{"formula": "Si", "sg": "P6_3/mmc", "case": "substitutional Sn on the Si site at the I3 (T2) (0001) stacking fault, charge state 0", "xc": "HSE06 on r2SCAN geometries (VASP)", "remark": "not checked against measurements", "segregation energy (on the site nearest the fault plane, negative if bound) [eV]": 0.010}
{"formula": "the 180° domain wall on (110) in polar orthorhombic (Pca21) HfO2", "case": "with the tetragonal pattern kept and the polar layers shifted by half a cell", "xc": "DFT-r2SCAN", "remark": "not checked against measurements", "wall energy [mJ/m²]": 412.6, "barrier for the whole wall to move one step (with oxygen staying in its cation tetrahedron) [mJ/m²]": 33.9, "change in polarization across the wall (with oxygen staying in its cation tetrahedron) [μC/cm²]": 104.2}
{"formula": "MoO2Br2 on the (110) surface of molybdenum precovered with 7.1 NH species per nm²", "case": "1.12 nm² surface supercell", "xc": "optB88-vdW//rev-vdW-DF2", "remark": "the same calculation in rev-vdW-DF2 missed its lab check on clean surfaces; the layer rearranges into a higher form than its reference, and a lower one may exist; the layer has a lower arrangement that the search missed; the search may have missed a lower arrangement of the layer", "adsorption energy (negative if bound) [eV]": -4.76}
{"formula": "Sc solute at the (11-21)[1-100] STGB in hcp Ru", "case": "number of solute atoms per unit GB area = 1.19 nm⁻²", "xc": "DFT-PBEsol", "remark": "the same calculation in r2SCAN missed its lab check", "segregation energy from its most stable site in bulk Ru (negative if bound) (most stable site) [eV]": -0.61}
{"formula": "gaseous Al(OiPr)3⁻", "case": "doublet, anion of: triisopropoxoaluminium", "xc": "ωB97X-D3(BJ)", "Hirshfeld charge on the Al atom [e]": 0.24, "least positive Hirshfeld charge on one isopropoxo ligand [e]": -0.42, "most positive Hirshfeld charge on one isopropoxo ligand [e]": -0.41, "Hirshfeld spin population on the Al atom": 0.76, "lowest Hirshfeld spin population on one isopropoxo ligand": 0.07, "highest Hirshfeld spin population on one isopropoxo ligand": 0.11}
{"formula": "gas-phase reaction Mg(SiMe3)Cl → MgCl + SiMe3", "xc": "PBE0-D3(BJ)", "remark": "not checked against measurements", "bond dissociation enthalpy at 298 K [kJ/mol]": 224.4, "reaction entropy at 298 K and 1 bar [J/(mol K)]": 156}
{"formula": "gas-phase dissociative ionization e⁻ + GaCpCl2 → GaCl2⁺ + Cp + 2 e⁻", "xc": "r2SCAN-D4//ωB97X-D3(BJ)", "remark": "not checked against measurements", "thermochemical threshold energy at 0 K [eV]": 10.77}
{"formula": "Ru adatom on the Ru/Si-terminated (211) surface of CsCl-type RuSi", "case": "ideal, unreconstructed surface", "xc": "RPBE + transition-state theory with r2SCAN vibrations", "remark": "the same calculation in r2SCAN missed its lab check on pure metals' adatoms; its lowest form is Ru on Si's site plus Si adatom; a lower path may exist; uses lower magnetic states in which it wasn't relaxed; this ideal face wouldn't be stable in equilibrium", "log10 of the defect's own diffusion coefficient in cm²/s at 300 °C (across [01-1])": -15.2, "log10 of the surface mass-transport diffusivity δD in cm³/s at 100 °C (across [01-1], stoichiometric crystal)": -56.7, "log10 of the surface mass-transport diffusivity δD in cm³/s at 300 °C (across [01-1], stoichiometric crystal)": -40.1, "log10 of the surface mass-transport diffusivity δD in cm³/s at 400 °C (across [01-1], stoichiometric crystal)": -35.4}
{"formula": "hydroxylated α-Al2O3(0001), with 15.3 bridging OH per nm²", "case": "ordered monolayer of the aminosilane C8H21NSi (O-H* + R-SiMe2(NMe2) → O-SiMe2R* + HNMe2, R = butyl), 3.41 molecules per nm², 2 per cell", "xc": "rev-vdW-DF2", "number of gauche bonds in the tails [per cell]": 0, "mean number of bonds to the surface [per molecule]": 1, "mean bond length from the molecule's Si to the surface's O [Å]": 1.67}
{"formula": "clean Cu(111) surface", "case": "reaction [C2H5O]* + Hf(NMe2)4 → NMe2* + [C2H5O]Hf(NMe2)3 (Hf(NMe2)4 = tetrakis(dimethylamido)hafnium) at a full inhibitor layer of ethanol (bound by EtOH → C2H5O* + ½ H2; 4.7 per nm²), 1.48 nm² surface unit cell", "xc": "r2SCAN+rVV10", "remark": "not checked against measurements; the separated products may be too high", "reaction energy (from the separated reactants to the separated products) [eV]": 0.18}
{"formula": "the gas-phase silylation Ni(CH2CHCH2)2 + Si2H6 → Ni(CH2CHCH2)(SiH3) + SiH3CH2CHCH2", "xc": "ωB97X-D3(BJ)", "Ni-C distance (reacting bond in the first reactant) [Å]": 1.97, "Ni-C Mayer bond order (reacting bond in the first reactant)": 1.75, "Hirshfeld charge on the Ni in the first reactant [e]": 0.10, "Si-Si distance (reacting bond in the second reactant) [Å]": 2.33, "Si-Si Mayer bond order (reacting bond in the second reactant)": 0.95, "Hirshfeld charge on the Si at the reaction site in the second reactant [e]": 0.2}
{"formula": "GaN", "case": "Be incorporated on the Ga sublattice (BeGa), charge state -1, free-carrier scattering neglected, defect concentration 1 × 10²⁰ cm⁻³", "xc": "HSE06 (partly with r2SCAN force constants) + T-matrix and Boltzmann transport", "remark": "the same calculation in r2SCAN missed its lab check on dopants that give free carriers; the defect's scattering is probably a little low", "mean phonon-defect scattering rate from the force-constant change alone (1 THz) [ns⁻¹]": 0.0067, "mean phonon-defect scattering rate from the force-constant change alone (1.5 THz) [ns⁻¹]": 0.045, "mean phonon-defect scattering rate from the force-constant change alone (2 THz) [ns⁻¹]": 0.19, "mean phonon-defect scattering rate from the force-constant change alone (3 THz) [ns⁻¹]": 1.5, "mean phonon-defect scattering rate from the force-constant change alone (4 THz) [ns⁻¹]": 10, "mean phonon-defect scattering rate from the force-constant change alone (6 THz) [ns⁻¹]": 32}
{"formula": "the aqueous cleavage of the Si-Si bond of Si(SiH3)F2-SiH3 (a cluster model of silicon) by H3PO4", "case": "3 further explicit waters, etchant at 1 mol/L, associative path", "xc": "ωB97M-V/C-PCM//B3LYP-D4", "remark": "this method missed its lab check", "Gibbs energy of the reactant complex relative to the separated reactants (25 °C) [kJ/mol]": 20.1, "Gibbs energy of the intermediate relative to the separated reactants (adduct, 25 °C) [kJ/mol]": 39.6, "Gibbs energy of the second transition state relative to the separated reactants (Si-Si breaks and 2 H transfers, 25 °C) [kJ/mol]": 103.1, "Gibbs energy of the product complex relative to the separated reactants (25 °C) [kJ/mol]": -90.8}
{"formula": "CH3O adsorbate layer on the Si termination of ZrSi2(021) (axis convention c < a < b)", "case": "0.92 nm² surface supercell", "xc": "rev-vdW-DF2", "remark": "the surface itself rearranges", "work function (6.6 per nm²) [eV]": 2.87, "mean Bader charge per adsorbate (6.6 per nm²) [e]": -0.83, "work function (7.6 per nm²) [eV]": 2.84, "mean Bader charge per adsorbate (7.6 per nm²) [e]": -0.84, "work function (8.7 per nm²) [eV]": 2.61, "mean Bader charge per adsorbate (8.7 per nm²) [e]": -0.84}
{"formula": "reaction Al(Me-amd)* → Al* + Me-amd* on Al-terminated θ-CuAl2(001)", "case": "Me-amd: N,N'-dimethylacetamidinate", "xc": "r2SCAN+rVV10//rev-vdW-DF2", "remark": "the same calculation in rev-vdW-DF2 missed its lab check", "activation barrier from the adsorbed reactant [eV]": 0.46}
{"formula": "a-In-Zn-O (cation ratio In:Zn = 5:1)", "case": "O atom (neighbours In at 2.09 Å (which has 5 O), In at 2.17 Å (6 O), In at 2.22 Å (5 O); 3.27 Å from the defect) at an O vacancy (charge +1; the missing O was bonded to 3 In; nearest metals In at 2.3 Å, In at 2.4 Å, In at 2.8 Å, In at 3.0 Å and In at 3.2 Å)", "xc": "HSE06 on r2SCAN geometries", "remark": "not checked against measurements; a learned potential made the glass; it may ionize in a larger cell; this form is never the stable one in HSE06", "isotropic ¹⁷O hyperfine coupling [MHz]": -52.9, "principal ¹⁷O hyperfine value (smallest in size) [MHz]": -42.4, "principal ¹⁷O hyperfine value (middle in size) [MHz]": -43.7, "principal ¹⁷O hyperfine value (largest in size) [MHz]": -72.4}
{"formula": "amorphous In-Ga-Zn oxide (In:Ga:Zn = 1:2:1)", "case": "O atom (neighbours Zn at 1.90 Å (which has 4 O), Ga at 1.98 Å (5 O), In at 2.16 Å (5 O), In at 2.26 Å (5 O); 2.76 Å from the defect) at an O vacancy holding one H (charge -1; as H on metal; the missing O was bonded to 2 In and 1 Ga; nearest metals Ga at 1.6 Å, In at 1.9 Å, In at 2.3 Å, In at 3.2 Å and Zn at 3.3 Å)", "xc": "LAK on r2SCAN geometries", "remark": "such values missed their lab check; a learned potential made the glass; metals trap two of the electrons, and in HSE06 such forms are almost never as stable as charge +1", "quadrupole coupling C_Q of ¹⁷O [MHz]": -2.00, "field-gradient asymmetry η": 0.52}
{"formula": "amorphous In-Ga-Zn-O (In:Ga:Zn = 10:1:1)", "case": "O atom (bonded to 4 In; 3.75 Å from the defect) at an O vacancy (charge 0; the missing O was bonded to 2 In and 1 Ga; nearest metals In at 1.7 Å, In at 1.8 Å, Ga at 2.2 Å, In at 3.6 Å and Zn at 3.8 Å)", "xc": "DFT-r2SCAN", "remark": "not checked against measurements; a learned potential made the glass; it may ionize in a larger cell; with the core hole its sign may differ", "initial-state O 1s binding-energy shift (relative to its element's mean in the defect-free film) [eV]": -0.49, "initial-state O 1s binding-energy shift (relative to the same atom without the defect) [eV]": 0.02}
{"formula": "non-crystalline SiO2 with 4.1 surface OH groups per square nanometer", "case": "reaction [C2H3O2]* + HfI4 → I* + [C2H3O2]HfI3 at a full inhibitor layer of acetic acid (bound by AcOH + OH* → C2H3O2* + H2O; 3.4 per nm²), less one molecule per cell,, surface cell area 1.45 nm², p = 10 Pa", "xc": "transition-state theory on rev-vdW-DF2//r2SCAN+rVV10", "remark": "not checked against measurements; one patch of a glass that a learned potential made; the slab has a lower form; with estimated vibrations", "log10 of the rate constant of the reaction from the adsorbed state in s⁻¹ (250 °C)": -2.8}
{"formula": "gas-phase ion-pair formation e⁻ + C2HF3 → CHF=CF⁺ + F⁻ + e⁻", "case": "parent molecule: trifluoroethylene", "xc": "CCSD(T)//ωB97X-D3(BJ)", "remark": "not checked against measurements; a ground state's spin is unsure", "thermochemical threshold energy at 0 K [eV]": 11.93}
{"formula": "amorphous In-Ga-Zn-O (In:Ga:Zn = 1:3:2)", "case": "O atom (neighbours Ga at 1.89 Å (which has 3 O), Zn at 1.98 Å (4 O), Zn at 2.06 Å (5 O), Zn at 2.08 Å (5 O); 2.72 Å from the defect) at an O vacancy (charge 0; the missing O was bonded to 3 Ga; nearest metals Ga at 1.4 Å, Ga at 1.6 Å, Ga at 3.3 Å, Zn at 3.3 Å and Zn at 3.3 Å)", "xc": "LAK with a full core hole on r2SCAN geometries", "remark": "such values missed their lab check; a learned potential made the glass", "shift of the onset of the O K-edge absorption (relative to the same atom without the defect) [eV]": -0.36, "shift of the centroid of the O K-edge absorption (relative to the same atom without the defect) [eV]": 0.18}
{"formula": "TiO2 in the rutile structure with Zr occupying 1 of the Ti sites in 8 formula units", "case": "epitaxial (110) film fully strained on a SnO2 substrate, P1 phase, parent rutile axes a ≤ b", "xc": "DFT-PBEsol", "remark": "the same calculation in PBEsol on the r2SCAN+rVV10 structure missed its lab check; functionals give different space groups; for one orientation of the dopants", "optical permittivity along a": 6.34, "optical permittivity along b": 6.34, "optical permittivity along c": 7.06}
{"formula": "SiH3N(CH3)2* dissociation to N(CH3)2* + SiH3* on Si-precovered NiSi(111) (Ni/Si termination, 2.6 Si adatoms nm⁻²)", "case": "1.16 nm² surface supercell", "xc": "rev-vdW-DF2", "N-Si distance in the transition state (breaking bond) [Å]": 2.02, "magnitude of the transition state's imaginary frequency (rigid slab) [cm-1]": 207, "net Bader charge on the adsorbate in the transition state [e]": -0.30, "zero-point correction to the forward barrier [eV]": -0.04}
{"formula": "Si-terminated HfSi(210) (lattice parameters b < c < a) covered with atomic iodine", "case": "1.07 nm² surface supercell", "xc": "RPBE//rev-vdW-DF2", "remark": "not checked against measurements", "mean formation energy per adsorbate (0.9 per nm², against I2(g)) [eV]": -1.48, "mean formation energy per adsorbate (1.9 per nm², against I2(g)) [eV]": -1.46, "mean formation energy per adsorbate (2.8 per nm², against I2(g)) [eV]": -1.30, "mean formation energy per adsorbate (3.7 per nm², against I2(g)) [eV]": -1.30, "mean formation energy per adsorbate (4.7 per nm², against I2(g)) [eV]": -1.23, "mean formation energy per adsorbate (5.6 per nm², against I2(g)) [eV]": -1.16}
{"formula": "CoSi2", "sg": "Fm-3m", "case": "fluorite-type structure, under a constant hydrostatic pressure of 8 GPa, in shear on (001) along [110], other stresses relaxed, stress and strain counted from the hydrostatic state", "xc": "DFT-PBEsol", "remark": "past the first instability in r2SCAN", "true shear stress (at 14% shear strain) [GPa]": 11.4, "true shear stress (at 15.8% shear strain) [GPa]": 11.7, "true shear stress (at 16.6% shear strain) [GPa]": 12.0, "true shear stress (at 17.5% shear strain) [GPa]": 12.7, "true shear stress (at 21% shear strain) [GPa]": 16.7, "true shear stress (at 24.5% shear strain) [GPa]": 20.7}
{"formula": "Al0.25Ga0.75N capped with Si3N4 on its polar surfaces", "case": "Al atom (bonded to 3 N at 1.92 to 1.93 Å; 0.0 Å from the defect's centre; 0.7 Å into the Al0.25Ga0.75N from the interface at the metal face (0001) of Al0.25Ga0.75N) at an Al dangling bond (backed by three N) (charge 0; spin moment 1 μB; 0.7 Å into the Al0.25Ga0.75N from the interface at the metal face (0001) of Al0.25Ga0.75N) in a stack", "xc": "PBEsol ΔSCF on HSE06 geometries", "remark": "atoms' shifts narrowly missed their lab check; one small model of the interface; the mean of any spin-split line; the frozen core made Al's shifts 12% off in test molecules", "core-level Al 2p binding-energy shift (relative to the mean line inside the Al0.25Ga0.75N without the defect) [eV]": -0.05}
{"formula": "gaseous WSCl⁺", "case": "cation of: chlorosulfidotungsten", "xc": "ωB97M-V//ωB97X-D3(BJ)", "ground-state spin multiplicity": 3}
{"formula": "Si–O bond cleavage in Si(OH)2F-OSiH3 (a cluster model of SiO2) by H3PO4 in aqueous solution", "case": "associative pathway, 3 additional explicit waters, etchant concentration 1 mol/L", "xc": "PBE0-D3(BJ)/SMD//B3LYP-D4", "remark": "this method missed its lab check", "Gibbs energy barrier at 25 °C (largest rise from the reactants or any minimum reached first) [kJ/mol]": 65.3, "log10 of the Eyring rate per bond in s⁻¹ (25 °C, 1 mol/L of etchant)": 1.4}
{"formula": "amorphous-phase InGaZnO4", "case": "O atom (bonded to 1 In, 1 Ga and 1 Zn; to 1 In, 1 Ga and 2 Zn without the defect; 2.69 Å from the defect) at an O vacancy holding one H (charge -1; as H on metal; the missing O was bonded to 1 In, 1 Ga and 1 Zn; nearest metals Zn at 2.0 Å, In at 2.1 Å, Ga at 2.2 Å, Ga at 2.6 Å and Ga at 2.9 Å)", "xc": "HSE06 on r2SCAN geometries", "remark": "such values missed their lab check; a learned potential made the glass; it may ionize in a larger cell; metals trap two of the electrons, and in HSE06 such forms are almost never as stable as charge +1; the sign means little, as η is near 1", "quadrupole coupling C_Q of ¹⁷O [MHz]": 3.47}
{"formula": "IrAl", "sg": "Pm-3m", "case": "free-standing 0.83 nm diameter [100] nanowire, 12 atoms per repeat, as Al6Ir6, 300 K, current along the wire", "xc": "PBEsol + non-self-consistent spin-orbit coupling on rescaled r2SCAN geometries", "remark": "not checked against measurements", "ballistic conductance [G₀]": 6.00, "ballistic conductance per cross-sectional area [×10¹⁵ S/m²]": 0.866, "ratio to the bulk's ballistic conductance per area": 2.66, "ratio to the bulk's conductivity (at the same constant relaxation time)": 2.13}
{"formula": "a-In-Ga-O (cation ratio In:Ga = 2:1)", "case": "Ga atom (bonded to 4 O; 2.44 Å from the defect) at interstitial H (charge -1; as a hydroxyl; nearest metals Ga at 2.4 Å, In at 2.4 Å, Ga at 2.4 Å, In at 2.7 Å and Ga at 2.7 Å)", "xc": "LAK on r2SCAN geometries", "remark": "such values missed their lab check; a learned potential made the glass; the structure isn't a minimum in HSE06; metals trap two of the electrons, and in HSE06 such forms are almost never as stable as charge +1", "quadrupole coupling C_Q of ⁷¹Ga [MHz]": 29.4}
{"formula": "pristine Mo(110) compared to a-SiO2 with a surface OH density of 4.1 per nm²", "case": "initial uptake of trichloro(cyclopentadienyl)hafnium with no inhibitor, under 10 Pa of precursor", "xc": "transition-state theory on optB88-vdW//r2SCAN+rVV10 (no better than guessing on published processes)", "remark": "r2SCAN+rVV10 missed its lab check on sticking probabilities; first steps on ideal surfaces, not a film's selectivity; one patch of a glass that a learned potential made; the slab has a lower form; this approach missed its lab check on selectivity; uptake on Mo(110) may be too high; uptake on SiO2 may be too low", "log10 of the uptake rate on Mo(110) over that on SiO2 (150 °C)": 0.2, "log10 of the uptake rate on Mo(110) over that on SiO2 (250 °C)": 1.0, "log10 of the uptake rate on Mo(110) over that on SiO2 (350 °C)": 1.8}